Calculated properties

With PBEsol, we obtain for Co2Ni2GeSi3 [Pm, no. 6] (+2% uniaxial strain along [001], other dimensions held) a density of states within about 0.2 eV of the Fermi level of 0.351 states/eV per atom, an energy relative to the unstrained cell of 4.073 meV/atom and a uniaxial stress, positive in tension of 5.391 GPa.
With PBEsol, we obtain for HfTi3CN [Amm2, no. 38] (-2% uniaxial strain along [100]) a density of states within about 0.2 eV of the Fermi level of 0.563 states/eV per atom, an energy relative to the unstrained cell of 6.427 meV/atom and a uniaxial stress, positive in tension of -7.587 GPa.